{"formula": "SiH₃Cl* decomposition to SiH₂Cl* + H* over Ni/Si-terminated NiSi(111) with 2.6 atoms/nm² of predeposited silicon", "case": "surface cell area 1.16 nm²", "xc": "optB88-vdW//rev-vdW-DF2", "remark": "the same calculation in rev-vdW-DF2 missed its lab check on clean surfaces' barriers; the clean surface's value is doubtful; it binds differently on the clean surface", "change in apparent activation energy relative to the clean surface, both measured from the gas phase [eV]": 0.15}
{"formula": "the gas-phase dissociative electron attachment e⁻ + GaMe2(nPr) → GaMe(nPr) + CH3⁻", "xc": "PBE0-D3(BJ)//ωB97X-D3(BJ)", "remark": "not checked against measurements", "thermodynamic threshold energy at 0 K [eV]": 3.20}
{"formula": "otherwise H-covered 4H-SiC(11-20)", "case": "reaction SiH4(g) → SiH3* + H* (dissociative adsorption; SiH3 goes to the C atom and H to the Si atom) at two bonded surface atoms (bare Si and bare C), 1.07 nm² surface cell", "xc": "r2SCAN+rVV10", "qB(reacting C, TS) [e]": -2.77, "qB(reacting H, TS) [e]": -0.78}
{"formula": "Hacac adsorbed on Sc/Si-terminated ScSi(010) (axes c < a < b)", "case": "Hacac: acetylacetone (enol)", "xc": "detailed balance with unit sticking on RPBE//rev-vdW-DF2", "remark": "the same calculation in rev-vdW-DF2 missed its lab check on binding energies; the program warned about an electronic state", "log₁₀ of the desorption rate coefficient in s⁻¹ at 200 °C": 5.2, "log₁₀ of the desorption rate coefficient in s⁻¹ at 300 °C": 7.5, "log₁₀ of the desorption rate coefficient in s⁻¹ at 400 °C": 9.2}
{"formula": "monoclinic HfO₂", "sg": "#14", "case": "H–Ba complex (Hᵢ–Ba_Hf), charge -3, C1 symmetry, local vibrational mode: the highest of 3", "xc": "PBEsol at r2SCAN's lattice", "remark": "may depend on the cell's size and k-points", "harmonic frequency ω [cm⁻¹]": 1287}
{"formula": "dissociation of CFBr₂ into CFBr and Br in the gas phase", "xc": "PBE0-D3(BJ)//ωB97X-D3(BJ)", "remark": "not checked against measurements", "bond dissociation energy D_0 [eV]": 2.18}
{"formula": "amorphous form of Ga₂O₃", "case": "H atom (neighbours Ga at 1.58 Å (which has 3 O), Ga at 1.73 Å (5 O); nearest O at 2.46 and 2.48 Å) at an O vacancy holding one H (charge 0; as H on metal; the missing O was bonded to 3 Ga; nearest metals Ga at 2.2 Å, Ga at 2.4 Å, Ga at 2.6 Å, Ga at 3.1 Å and Ga at 3.3 Å)", "xc": "HSE06 on r2SCAN geometries", "remark": "a learned potential made the glass; this form is never the stable one in HSE06", "s-like net spin within the atom's PAW radius [electrons]": 0.002}
{"formula": "anatase TiO₂:Al (4 Al replacing Ti, 2 O vacancies, 8-formula-unit cell)", "case": "stress-free P1 structure, lowest-energy arrangement identified", "xc": "r2SCAN+rVV10", "remark": "not checked against measurements; the anatase cell is probably only metastable; the anatase cell is partly reconstructed", "lattice constant along the shortest axis [Å]": 3.364, "length of the second-longest cell vector [Å]": 3.694, "length of the longest unit-cell vector [Å]": 10.268, "volume per formula unit [Å3]": 30.55, "max. displacement from ideal site [Å]": 1.20}
{"formula": "Si(100)-(2×1):Cl with one Cl per dimer atom", "case": "etch step (*Si)2(*SiCl)SiCl + HCl(g) → (*Si)(*SiCl)SiCl2 + *SiH (HCl breaking the Si-Si back bond; biaxially strained by +2%), 1.23 nm² surface cell", "xc": "r2SCAN+rVV10", "Si–Cl distance of the newly created bond at the product geometry [Å]": 2.06, "Si–H distance of the newly created bond at the product geometry [Å]": 1.49}
{"formula": "non-crystalline SiO₂ carrying 4.1 Si-CH₃ terminations per nm² of surface", "case": "intact adsorbed benzaldehyde, adsorption density 0.69 nm⁻²", "xc": "r2SCAN on r2SCAN+rVV10 geometries", "remark": "one small patch, and a learned potential made the glass; at best metastable, as a reacted form is lower", "ΔE_vac (adsorbate-covered minus adsorbate-free surface) [eV]": -0.16}
{"formula": "IrSi", "sg": "Pnma", "case": "Si vacancy", "xc": "DFT-r2SCAN", "remark": "not checked against measurements; the perfect crystal would probably distort at 0 K; the crystal distorts easily, so it may depend on the cell", "migration volume ΔVm along [010] [Å3]": 2.5, "ν0 (Vineyard), b-axis hop [THz]": 1.5, "modulus of the imaginary phonon frequency at the saddle-point configuration, jump along [010] [THz]": 5.4}
{"formula": "parallel bilayer of ZrS2 on H-MoTe2 in AbA BcA stacking", "case": "sites labeled bottom to top, uppercase for anions and lowercase for cations, strained to the same lattice parameter", "xc": "rev-vdW-DF2", "remark": "not checked against measurements; rough, as the gap is nearly or fully closed", "change in electrostatic potential from the bottom vacuum to the top vacuum [mV]": -439.6, "wavenumber of the rigid-layer shear mode [cm⁻¹]": 19.5, "layer-breathing mode (LBM) frequency for rigid layers [cm⁻¹]": 36.0}